Simulation summary

Task: estimate the RPBE result for a CoPt2Zn(111) slab (P4/mmm, #123) (remark: on (111), nearest to Co).
Answer: RPBE activation energy for O2 dissociation from the gas phase 0.02 eV

Task: estimate the RPBE result for a Cu3AsTe4(102) slab (I-42m, #121) (remark: on (102), next to Cu and Te).
Answer: RPBE activation energy for O2 dissociation from the gas phase 0.80 eV

Q: What does RPBE give for the (011) surface of MnP-type PtGe (Pnma) (remark: on (011), nearest to Ge)?
A: The RPBE activation energy for O2 dissociation from the gas phase is 0.02 eV.

Task: estimate the RPBE result for a K2MgAu9(001) slab (Pmm2, #25) (remark: on the KAu side of (001), with the saddle 0.50 eV below the gas).
Answer: RPBE activation energy for O2 dissociation from the gas phase 0.00 eV

Q: What does RPBE give for the (102) surface of LiCu5As2Se8 (P-4) (remark: on the LiCu2AsSe4 side of (102), next to As, Li and Se)?
A: The RPBE activation energy for O2 dissociation from the gas phase is 0.82 eV.

Task: estimate the RPBE result for a Ni3Pd2Ag(001) slab (P-1, #2) (remark: on the first side of (001), next to Ag and Pd).
Answer: RPBE activation energy for O2 dissociation from the gas phase 0.68 eV, ΔE‡(O2* dissociation, RPBE) 1.12 eV and transition-state energy E_TS for dissociative adsorption of O2 with the RPBE functional 0.68 eV

Q: What does RPBE give for a K2PtAu3(10-11) slab (R-3m, #166) (remark: on (10−11), next to Au, K and Pt)?
A: The RPBE activation energy for O2 dissociation from the gas phase is 0.02 eV, the ΔE‡(O2* dissociation, RPBE) is 0.72 eV, the transition-state energy E_TS for dissociative adsorption of O2 with the RPBE functional is 0.02 eV and the final-state energy E_FS for O2 dissociation (adjacent fragments, RPBE) is -0.64 eV.

Task: estimate the RPBE result for a Tc3NiPd2(010) slab (P2_1/m, #11) (remark: on (010)).
Answer: RPBE activation energy for O2 dissociation from the gas phase 0.00 eV

Task: estimate the RPBE result for the (001) surface of Rb2Ag2PdTe3 (P21/m) (remark: on (001), next to Ag, Rb and Te).
Answer: RPBE activation energy for O2 dissociation from the gas phase 0.40 eV, ΔE‡(O2* dissociation, RPBE) 0.84 eV and transition-state energy E_TS for dissociative adsorption of O2 with the RPBE functional 0.40 eV